Calculations on an O atom (bonded to 3 In and 1 Zn; 2.47 Å from the defect) at two interstitial H from a split H2 (charge 0; as one H on metal and a hydroxyl; the metals nearest to either H are Zn at 1.7 Å, Zn at 1.8 Å, In at 2.7 Å, Zn at 2.7 Å and Zn at 2.7 Å) in amorphous indium gallium zinc oxide with an atomic ratio of In:Ga:Zn = 5:1:6 with HSE06 on r²SCAN geometries (remark: such values missed their lab check; a learned potential made the glass) yield a nuclear quadrupole coupling constant C_Q of ¹⁷O of 3.44 MHz. Calculations on an O atom (bonded to 2 In and 1 Ga; 3.11 Å from the defect) at an O vacancy holding one H (charge -1; as H on metal; the missing O was bonded to 2 In and 2 Zn; nearest metals Zn at 1.8 Å, Zn at 1.9 Å, In at 2.1 Å, In at 2.6 Å and Zn at 3.7 Å) in amorphous indium gallium zinc oxide with an atomic ratio of In:Ga:Zn = 3:1:1 with r2SCAN (remark: such values missed their lab check; a learned potential made the glass; it may ionize in a larger cell; metals trap two of the electrons, and in HSE06 such forms are almost never as stable as charge +1) yield a nuclear quadrupole coupling constant C_Q of ¹⁷O of 3.94 MHz and a quadrupolar asymmetry parameter ηQ of 0.64. With LAK on r²SCAN geometries, we obtain for an O atom (bonded to 1 In and 2 Ga at 1.82 to 2.10 Å) in amorphous indium gallium zinc oxide with an atomic ratio of In:Ga:Zn = 1:4:1 (defect-free, quenched sample 7) (remark: such values missed their lab check; a learned potential made the glass) a nuclear quadrupole coupling constant C_Q of ¹⁷O of 4.26 MHz. With r2SCAN, we obtain for an O atom (bonded to 3 In and 1 Ga; 2.80 Å from the defect) at an O vacancy with one H 3.3 Å away (charge -1; as H on metal; the missing O was bonded to 2 Ga and 1 Zn; the metals nearest to the vacant site are Ga at 1.6 Å, In at 2.0 Å, Ga at 2.2 Å, Zn at 3.3 Å and In at 3.7 Å) in amorphous In-Ga-Zn oxide (In:Ga:Zn = 10:1:1) (remark: such values missed their lab check; a learned potential made the glass; it may ionize in a larger cell; metals trap two of the electrons, and in HSE06 such forms are almost never as stable as charge +1; includes a lasting rearrangement of the glass) a nuclear quadrupole coupling constant C_Q of ¹⁷O of -2.92 MHz and a quadrupolar asymmetry parameter ηQ of 0.19. Calculations on an O atom (neighbours Ga at 1.99 Å (which has 4 O), In at 2.16 Å (5 O), In at 2.20 Å (5 O), In at 2.28 Å (4 O); 3.99 Å from the defect) at an O vacancy (charge 0; the missing O was bonded to 3 In; nearest metals In at 1.7 Å, In at 2.0 Å, In at 2.2 Å, In at 3.2 Å and In at 3.3 Å) in amorphous indium-gallium oxide (2:1 In:Ga) with HSE06 on r²SCAN geometries (remark: such values missed their lab check; a learned potential made the glass) yield a nuclear quadrupole coupling constant C_Q of ¹⁷O of -3.73 MHz and a quadrupolar asymmetry parameter ηQ of 0.59. Calculations on an O atom (bonded to 1 In and 2 Zn; 2.87 Å from the defect) at an O vacancy holding one H (charge +1; as H on metal; the missing O was bonded to 4 Zn; nearest metals Zn at 1.8 Å, Zn at 2.1 Å, Zn at 2.7 Å, Zn at 2.8 Å and Ga at 3.5 Å) in amorphous indium gallium zinc oxide with an atomic ratio of In:Ga:Zn = 1:3:6 with r2SCAN (remark: such values missed their lab check; a learned potential made the glass) yield a nuclear quadrupole coupling constant C_Q of ¹⁷O of 4.77 MHz and a quadrupolar asymmetry parameter ηQ of 0.41. Calculations on an O atom (bonded to 2 Ga and 1 Zn; 3.29 Å from the defect) at an O vacancy with one H 2.4 Å away (charge -1; as H on metal; the missing O was bonded to 2 Ga and 1 Zn; the metals nearest to the vacant site are Ga at 1.5 Å, Zn at 1.7 Å, Ga at 2.1 Å, Ga at 2.6 Å and Ga at 2.9 Å) in amorphous gallium-zinc oxide (5:1 Ga:Zn) with LAK on r²SCAN geometries (remark: such values missed their lab check; a learned potential made the glass; metals trap two of the electrons) yield a nuclear quadrupole coupling constant C_Q of ¹⁷O of 5.18 MHz. Calculations on an O atom (bonded to 2 In and 2 Zn; 3.35 Å from the defect) at an O vacancy with one H 2.6 Å away (charge -1; as H on metal; the missing O was bonded to 2 In and 1 Zn; the metals nearest to the vacant site are Zn at 1.7 Å, In at 1.7 Å, In at 1.9 Å, In at 3.2 Å and Zn at 3.7 Å) in amorphous indium-zinc oxide (1:2 In:Zn) with HSE06 on r²SCAN geometries (remark: such values missed their lab check; a learned potential made the glass; metals trap two of the electrons, and in HSE06 such forms are almost never as stable as charge +1) yield a nuclear quadrupole coupling constant C_Q of ¹⁷O of 1.69 MHz. With r2SCAN, we obtain for an O atom (bonded to 2 In and 1 Zn; 2.90 Å from the defect) at an O vacancy holding one H (charge +1; as H on metal; the missing O was bonded to 4 Zn; nearest metals Zn at 1.9 Å, Zn at 2.0 Å, Zn at 2.1 Å, Zn at 2.7 Å and Zn at 3.4 Å) in amorphous indium-zinc oxide (1:3 In:Zn) (remark: such values missed their lab check; a learned potential made the glass) a nuclear quadrupole coupling constant C_Q of ¹⁷O of 4.22 MHz and a quadrupolar asymmetry parameter ηQ of 0.43. Calculations on an O atom (bonded to 2 In, 1 Ga and 1 Zn; 3.98 Å from the defect) at interstitial H (charge +1; as a hydroxyl; nearest metals Zn at 2.3 Å, Zn at 2.6 Å, In at 2.7 Å, Ga at 2.7 Å and Zn at 2.7 Å) in amorphous InGaZnO4 (cooled at 270 K/ps) with r2SCAN (remark: such values missed their lab check; a learned potential made the glass) yield a nuclear quadrupole coupling constant C_Q of ¹⁷O of -2.02 MHz and a quadrupolar asymmetry parameter ηQ of 0.51. With LAK on r²SCAN geometries, we obtain for an O atom (bonded to 1 Ga and 3 Zn; 3.84 Å from the defect) at interstitial H (charge +1; as a hydroxyl; nearest metals Zn at 2.6 Å, Ga at 2.8 Å, In at 2.8 Å, In at 2.8 Å and Ga at 2.9 Å) in amorphous indium gallium zinc oxide with an atomic ratio of In:Ga:Zn = 2:1:3 (remark: such values missed their lab check; a learned potential made the glass; includes a lasting rearrangement of the glass) a nuclear quadrupole coupling constant C_Q of ¹⁷O of -3.67 MHz. Calculations on an O atom (bonded to 1 In and 2 Ga; 3.90 Å from the defect) at an O vacancy (charge 0; the missing O was bonded to 3 In; nearest metals In at 1.8 Å, In at 2.0 Å, In at 2.5 Å, Zn at 3.4 Å and Ga at 3.5 Å) in amorphous indium gallium zinc oxide with an atomic ratio of In:Ga:Zn = 2:3:1 with LAK on r²SCAN geometries (remark: such values missed their lab check; a learned potential made the glass) yield a nuclear quadrupole coupling constant C_Q of ¹⁷O of 3.81 MHz. Calculations on an O atom (bonded to 1 In and 2 Ga at 1.88 to 2.08 Å) in amorphous indium-gallium oxide (1:5 In:Ga) (defect-free, quenched sample 8) with r²SCAN with semicore states (remark: such values missed their lab check; a learned potential made the glass) yield a nuclear quadrupole coupling constant C_Q of ¹⁷O of 6.17 MHz. Calculations on an O atom (neighbours In at 2.01 Å (which has 6 O), In at 2.12 Å (6 O), In at 2.16 Å (5 O); 2.68 Å from the defect) at interstitial H (charge -1; as H on metal; nearest metals In at 1.8 Å, Zn at 1.9 Å, In at 2.8 Å, Zn at 2.9 Å and In at 2.9 Å) in amorphous In-Zn oxide (In:Zn = 5:1) with HSE06 on r²SCAN geometries (remark: such values missed their lab check; a learned potential made the glass; usually not the lowest form at this charge) yield a nuclear quadrupole coupling constant C_Q of ¹⁷O of 3.31 MHz and a quadrupolar asymmetry parameter ηQ of 0.62. With LAK on r²SCAN geometries, we obtain for an O atom (bonded to 1 Ga and 3 Zn; 3.41 Å from the defect) at interstitial H (charge +1; as a hydroxyl; nearest metals Zn at 2.3 Å, Zn at 2.4 Å, Ga at 2.5 Å, Zn at 2.8 Å and Zn at 3.0 Å) in amorphous gallium-zinc oxide (1:2 Ga:Zn) (remark: such values missed their lab check; a learned potential made the glass) a nuclear quadrupole coupling constant C_Q of ¹⁷O of -3.57 MHz. Calculations on an O atom (bonded to 4 In at 2.14 to 2.37 Å) in amorphous indium-gallium oxide (3:1 In:Ga) (defect-free, quenched sample 6) with r²SCAN with semicore states (remark: such values missed their lab check; a learned potential made the glass) yield a nuclear quadrupole coupling constant C_Q of ¹⁷O of 2.16 MHz. With HSE06 on r²SCAN geometries, we obtain for an O atom (bonded to 3 Zn; to 4 Zn without the defect; 3.16 Å from the defect) at interstitial H (charge -1; as a hydroxyl; nearest metals Zn at 2.4 Å, Zn at 2.5 Å, Zn at 2.5 Å, Zn at 2.6 Å and Ga at 2.8 Å) in amorphous gallium-zinc oxide (1:5 Ga:Zn) (remark: such values missed their lab check; a learned potential made the glass; metals trap two of the electrons, and in HSE06 such forms are almost never as stable as charge +1; includes a lasting rearrangement of the glass) a nuclear quadrupole coupling constant C_Q of ¹⁷O of 3.74 MHz. With HSE06 on r²SCAN geometries, we obtain for an O atom (bonded to 1 Ga and 2 Zn; 2.97 Å from the defect) at interstitial H (charge +1; as a hydroxyl; nearest metals Zn at 2.4 Å, Zn at 2.5 Å, Zn at 2.5 Å, Ga at 3.0 Å and Zn at 3.0 Å) in amorphous Ga-Zn oxide (Ga:Zn = 1:1) (remark: such values missed their lab check; a learned potential made the glass) a nuclear quadrupole coupling constant C_Q of ¹⁷O of 4.88 MHz. With r2SCAN, we obtain for an O atom (bonded to 3 Ga; 3.51 Å from the defect) at an O vacancy (charge +2; the missing O was bonded to 1 In, 2 Ga and 1 Zn; nearest metals In at 2.0 Å, Ga at 2.3 Å, Zn at 2.4 Å, Ga at 2.4 Å and In at 2.7 Å) in amorphous indium gallium zinc oxide with an atomic ratio of In:Ga:Zn = 1:3:2 (remark: such values missed their lab check; a learned potential made the glass; includes a lasting rearrangement of the glass) a nuclear quadrupole coupling constant C_Q of ¹⁷O of 5.08 MHz and a quadrupolar asymmetry parameter ηQ of 0.37. Calculations on an O atom (bonded to 1 In, 1 Ga and 2 Zn at 1.86 to 2.43 Å) in amorphous In-Ga-Zn oxide (In:Ga:Zn = 1:1:2) (defect-free, quenched sample 8) with LAK on r²SCAN geometries (remark: such values missed their lab check; a learned potential made the glass) yield a nuclear quadrupole coupling constant C_Q of ¹⁷O of 2.83 MHz. Calculations on an O atom (bonded to 2 In and 1 Zn at 1.93 to 2.14 Å) in amorphous indium gallium zinc oxide with an atomic ratio of In:Ga:Zn = 3:2:1 (defect-free, quenched sample 8) with r²SCAN with semicore states (remark: such values missed their lab check; a learned potential made the glass) yield a nuclear quadrupole coupling constant C_Q of ¹⁷O of 3.91 MHz. Calculations on an O atom (bonded to 2 In and 2 Ga at 1.86 to 2.60 Å) in amorphous indium-gallium oxide (1:1 In:Ga) (defect-free, quenched sample 5) with LAK on r²SCAN geometries (remark: such values missed their lab check; a learned potential made the glass) yield a nuclear quadrupole coupling constant C_Q of ¹⁷O of -3.34 MHz. Calculations on an O atom (bonded to 3 Ga; 2.59 Å from the defect) at interstitial H (charge -1; as a hydroxyl; nearest metals Ga at 2.4 Å, Ga at 2.6 Å, Ga at 2.8 Å, Ga at 2.8 Å and Ga at 2.9 Å) in amorphous Ga2O3 (a-Ga2O3) with LAK on r²SCAN geometries (remark: such values missed their lab check; a learned potential made the glass; metals trap two of the electrons) yield a nuclear quadrupole coupling constant C_Q of ¹⁷O of 5.31 MHz. Calculations on an O atom (bonded to 1 In, 1 Ga and 1 Zn; 3.63 Å from the defect) at an O vacancy with one H 3.9 Å away (charge -1; as H on metal; the missing O was bonded to 1 In and 2 Ga; the metals nearest to the vacant site are In at 1.4 Å, Ga at 1.7 Å, Zn at 2.2 Å, Ga at 2.8 Å and Zn at 3.6 Å) in amorphous indium gallium zinc oxide with an atomic ratio of In:Ga:Zn = 1:2:1 with HSE06 on r²SCAN geometries (remark: such values missed their lab check; a learned potential made the glass; metals trap two of the electrons, and in HSE06 such forms are almost never as stable as charge +1) yield a nuclear quadrupole coupling constant C_Q of ¹⁷O of 5.35 MHz.